harmonic transition-state theory on RPBE//rev-vdW-DF2 run on reaction RuCl2(CO)3* → RuCl2(CO)2* + CO* on Ru/Si-terminated CsCl-type RuSi(110) precovered with 6.2 CH3 per nm², lateral cell area: 0.97 nm² (remark: the surface itself rearranges; the layer rearranges into a higher form than its reference, and a lower one may exist; an adsorbed state may be short-lived; may be too fast, as any rise to the separated fragments isn't counted; the reactant is unbound in this method, so this means little) finished: log10 of the forward rate constant in s⁻¹ at 200 °C = 6.4, log10 of the forward rate constant in s⁻¹ at 300 °C = 7.6, log10 of the forward rate constant in s⁻¹ at 400 °C = 8.4
harmonic transition-state theory on optB88-vdW//rev-vdW-DF2 run on surface step CH3C(O)O* + O* → CH2C(O)O* + OH* on the (100) face of rhodium (remark: the same calculation in rev-vdW-DF2 missed its lab check on barriers) finished: log₁₀(k1/s⁻¹), forward step, per site with θ = 1 for each adsorbed reactant, T = 200 °C = 1.4, log₁₀(k1/s⁻¹), forward step, per site with θ = 1 for each adsorbed reactant, T = 300 °C = 3.0, log₁₀(k1/s⁻¹), forward step, per site with θ = 1 for each adsorbed reactant, T = 400 °C = 4.2, log10 of the reverse rate coefficient in s⁻¹ per surface site at 300 °C, for unit coverages of the reacting species = 5.0
harmonic transition-state theory on optB88-vdW//rev-vdW-DF2 run on the reaction AlH2(Cp)* → AlH2* + (Cp)* on Al/Co-terminated CoAl(110) (remark: the same calculation in rev-vdW-DF2 missed its lab check on barriers; an adsorbate's ring lies on the surface, and has nearly left its metal; the program warned about an electronic state) finished: log10 of the forward rate constant in s⁻¹ at 200 °C = 6.9, log10 of the forward rate constant in s⁻¹ at 300 °C = 8.0, log10 of the forward rate constant in s⁻¹ at 400 °C = 8.9
harmonic transition-state theory on rev-vdW-DF2 run on HCl(ads) → Cl(ads) + H(ads) on PtSi(011) (Si termination, axes b < a < c) with 10.1 F nm⁻² preadsorbed, lateral cell area: 1.58 nm² (remark: this method missed its lab check on clean surfaces' barriers; the surface itself rearranges; the layer rearranges into a lower form than its reference; an adsorbed state may be short-lived; the layer has a lower arrangement that the search missed; the barrier may be far too high, as the path may not begin at the reactant's lowest pose; counts from the reactant's rearranged layer; the top may be too high, as its layer is in a higher form than the reactant's; may include a further rebuilding of the surface; the saddle is mainly another motion than the bond's breaking) finished: log10 of the forward rate constant in s⁻¹ at 200 °C = 5.3, log10 of the forward rate constant in s⁻¹ at 300 °C = 6.3, log10 of the forward rate constant in s⁻¹ at 400 °C = 7.0
harmonic transition-state theory on rev-vdW-DF2 run on reaction (Cp)* → cyclo[CCHCHCHCH]* + H* on Si-terminated hexagonal MoSi2(10-11) (remark: this method missed its lab check on barriers) finished: log10 of the forward rate constant in s⁻¹ at 200 °C = 0.8, log10 of the forward rate constant in s⁻¹ at 300 °C = 2.8, log10 of the forward rate constant in s⁻¹ at 400 °C = 4.2, log10 of the reverse rate coefficient in s⁻¹ per surface site at 300 °C, for unit coverages of the reacting species = -2.6
harmonic transition-state theory on rev-vdW-DF2 run on reaction Al(CH3)3* → Al(CH3)2* + CH3* on Al-terminated γ-TiAl(110) precovered with 8.8 Cl per nm², lateral cell area: 1.37 nm² (remark: this method missed its lab check on clean surfaces' barriers; the surface itself rearranges; the layer rearranges into a lower form than its reference; an adsorbed state may be short-lived; the layer has a lower arrangement that the search missed; counts from the reactant's rearranged layer; the search may have missed a lower arrangement of the layer; may include a further rebuilding of the surface; the layer is metastable) finished: log10 of the forward rate constant in s⁻¹ at 200 °C = 7.6, log10 of the forward rate constant in s⁻¹ at 300 °C = 8.6, log10 of the forward rate constant in s⁻¹ at 400 °C = 9.2
harmonic transition-state theory on r2SCAN+rVV10//rev-vdW-DF2 run on reaction AlH3(N(CH3)3)* → AlH2(N(CH3)3)* + H* on Al/Ni-terminated NiAl(110) precovered with 3.2 PF3 per nm², lateral cell area: 0.94 nm² (remark: the same calculation in rev-vdW-DF2 missed its lab check on clean surfaces' barriers; may be too fast, as any rise to the separated fragments isn't counted) finished: log10 of the forward rate constant in s⁻¹ at 200 °C = 13.0, log10 of the forward rate constant in s⁻¹ at 300 °C = 13.0, log10 of the forward rate constant in s⁻¹ at 400 °C = 13.0, log10 of the reactive sticking probability at 300 °C, assuming no blocking by the layer = 0.0
harmonic transition-state theory on rev-vdW-DF2 run on surface reaction Si3H8(ad) → SiH3SiH2(ad) + SiH3(ad) on Si-terminated NiSi2(111) after deposition of 15.6 Si atoms/nm², lateral cell area: 1.15 nm² (remark: this method missed its lab check on clean surfaces' barriers) finished: log10 of the forward rate constant in s⁻¹ at 200 °C = 1.2, log10 of the forward rate constant in s⁻¹ at 300 °C = 3.1, log10 of the forward rate constant in s⁻¹ at 400 °C = 4.4, log10 of the reaction probability per incident gas molecule at 300 °C = -9.7
harmonic transition-state theory on optB88-vdW//rev-vdW-DF2 run on the reaction Ir(MeCp)(chd)* → Ir(chd)* + (MeCp)* on Ir(211) precovered with 7.7 O per nm², 1.82 nm² cell, chd: 1,3-cyclohexadiene (remark: the same calculation in rev-vdW-DF2 missed its lab check on clean surfaces' barriers; an adsorbate's ring lies on the surface, and has nearly left its metal; an adsorbed state may be short-lived; may be too fast, as any rise to the separated fragments isn't counted) finished: log10 of the forward rate constant in s⁻¹ at 200 °C = 12.2, log10 of the forward rate constant in s⁻¹ at 300 °C = 12.3, log10 of the forward rate constant in s⁻¹ at 400 °C = 12.3
harmonic transition-state theory on RPBE//rev-vdW-DF2 run on the reaction PF3* → PF2* + F* on Si-terminated Mo5Si3(110) finished: log10 of the forward rate constant in s⁻¹ at 200 °C = 3.5, log10 of the forward rate constant in s⁻¹ at 300 °C = 5.0, log10 of the forward rate constant in s⁻¹ at 400 °C = 6.2, log10 of the reverse rate coefficient in s⁻¹ per surface site at 300 °C, for unit coverages of the reacting species = -4.3, log10 of the reaction probability per incident gas molecule at 300 °C = -6.9
harmonic transition-state theory on r2SCAN+rVV10//rev-vdW-DF2 run on the reaction RhF6* → RhF5* + F* on Si-terminated MnP-type RhSi(011) (axes b < a < c) precovered with 12.6 H per nm², 1.58 nm² cell (remark: the same calculation in rev-vdW-DF2 missed its lab check on clean surfaces' barriers; it may split as it lands; may be too fast, as any rise to the separated fragments isn't counted) finished: log10 of the forward rate constant in s⁻¹ at 200 °C = 10.6, log10 of the forward rate constant in s⁻¹ at 300 °C = 11.0, log10 of the forward rate constant in s⁻¹ at 400 °C = 11.2
harmonic transition-state theory on r2SCAN+rVV10//rev-vdW-DF2 run on SiCl4* → SiCl3* + Cl* step on Ni-terminated δ-Ni2Si(100), indexed with b < a < c, at an Si precoverage of 13.4 nm⁻², lateral cell area: 1.05 nm² (remark: the same calculation in rev-vdW-DF2 missed its lab check on clean surfaces' barriers; the saddle is mainly another motion than the bond's breaking) finished: log10 of the forward rate constant in s⁻¹ at 200 °C = 6.3, log10 of the forward rate constant in s⁻¹ at 300 °C = 7.3, log10 of the forward rate constant in s⁻¹ at 400 °C = 8.1, log10 of the reaction probability per incident gas molecule at 300 °C = -4.8